Calculated properties

- H3S2 (space group P1, #1): rev-vdW-DF2 energy of formation -0.1 eV/atom
- CrV2S4 (space group P-1, #2): DFT-PBEsol energy of formation -1.0 eV/atom